Computed values

Q: What does PBE give for B2 MgAg (space group Pm-3m)?
A: The average DOS within approximately ±0.2 eV of the Fermi level is 0.288 states/eV per atom, the average v_F is 12.62 10⁵ m/s, the G_VRH is 28.70 GPa, the E_Hill is 74.96 GPa, the elastic stiffness constant C11 is 81.31 GPa and the elastic stiffness constant C12 is 55.89 GPa.
In the lab, it shows a C11 of 85 GPa and a C12 of 57.65 GPa (beta', single crystal, 200 K).

Task: estimate the PBEsol result for TiSiN2O (space group Cc) (+0.5% uniaxial strain along [001]).
Answer: d_max from Ti to its first coordination shell 1.928 angstrom and mean strain normal to the load axis -0.146 %

Q: What does PET-OMat-S (machine-learned potential) give for FePtNi6 (space group Cmcm)?
A: The atomic volume is 11.6 Å³/atom.

Task: estimate the PBE result for γ-CuBr.
Answer: hole eff. mass (directional harmonic avg.) 0.418 m_e
Experiment gives CuBr (F-43m) a hole mass of 1.4 m_e (from emission band temperature shift, exciton-electron collision emission).